DFT results

We ran r²SCAN+rVV10 on a Zr atom (bonded to 4 O) of gaseous tetraethoxozirconium (Zr(OEt)4) (isolated molecule) and found that its length of the Zr–O bond is 1.94 Å.